Computed values

FeTi(PO4)2 (space group P21/m) by r2SCAN+U → bulk modulus 56 GPa
Y6Pd13Al4 (space group Im-3m) by r2SCAN → states at the Fermi level per eV per atom of its element (Y 4d) 0.51, states at the Fermi level per eV per atom of its element (Pd 4d) 0.12, states at the Fermi level per eV per atom of its element (Al 3p) 0.47
ScFeNi2C (space group P4/mmm) by r2SCAN → electrons per atom (filled shells, C 2p) 3.6, band centre from the Fermi level (filled shells, C 2p) -5.35 eV
TiPt5As (space group P4/mmm) by r2SCAN → states at the Fermi level per eV per atom of its element (Ti 3d) 1.31, states at the Fermi level per eV per atom of its element (Pt 5d) 0.41, states at the Fermi level per eV per atom of its element (As 4s) 0.15, states at the Fermi level per eV per atom of its element (As 4p) 0.30
La17Al4Si9N33 (space group F-43m) by HSE06 → computed least direct gap 2.68 eV, computed band gap with spin-orbit coupling 2.68 eV
PdPt14As (space group Amm2) by r2SCAN → nearest neighbours (Pt–As) 2.57 Å, nearest neighbours (Pt–Pt) 2.68 Å, nearest neighbours (Pd–As) 2.73 Å
CsHS2O6F2 (space group C2/c) by r2SCAN shifted to the HSE06 gap → refractive index at 589 nm (along b) 1.49, refractive index at 589 nm (nearly perpendicular to the bc plane) 1.49, refractive index at 589 nm (at 6° from c) 1.53
Pr2WC2 (space group P4_2/mnm) by r2SCAN → mean Bader charge (Pr) 1.30 e, mean Bader charge (W) 0.90 e, mean Bader charge (C) -1.75 e
Y10RuGa3 (space group P6_3/mmc) by r2SCAN → electrons per atom (filled shells, Ga 4p) 2.5, band centre from the Fermi level (filled shells, Ga 4p) -1.73 eV
YRhBC (space group P4/nmm) by r2SCAN → width of hyperbolic range 0.00 eV, mean interband ε2 from 800 to 2500 nm 22
YRhZn2 (space group Cmcm) by r2SCAN → nearest neighbours (Rh–Zn) 2.59 Å, nearest neighbours (Y–Rh) 2.75 Å
CuZn2GaSe4 (space group R3m) by r2SCAN → mean interband ε2 from 800 to 2500 nm 4.4